r2SCAN+rVV10 predicts that HgBe₄Se₅ (P-4m2) has a calculated E_gap of 0.00 eV.
r2SCAN+rVV10 predicts that Mn2Te2Se (P-3m1) has a cell volume per atom of 23.6 A^3/atom.
r²SCAN predicts that ScTa₃ (Pm) has a magnetization M of 0.00 μB/atom.
diffusion Monte Carlo on cohesion (with LDA's fixed nodes, against r2SCAN+rVV10) gives chalcopyrite MgSiAs2 (I-42d) a diffusion Monte Carlo correction to the cohesive energy of -0.20 eV per atom.
r2SCAN+U predicts that BaMnTaO₅ (C2/m) has an E_form of -2.92 eV per atom.
r²SCAN predicts that LaNbSn2 (Cmcm) has a density ρ of 7.13 g/cm^3, an E_hull (compound itself excluded from the hull) of 67 meV atom⁻¹, a cohesive energy of 4.76 eV per atom and a DOS at the Fermi level of 0.54 per eV per atom.
r²SCAN predicts that a Hf₃VPd₄Sn₄(221) slab (P-43m) has a surface formation energy of 1.69 J m⁻².
r²SCAN gives a GdRuO₄(102) slab (P-1) a valence band maximum below the vacuum level of 5.76 eV.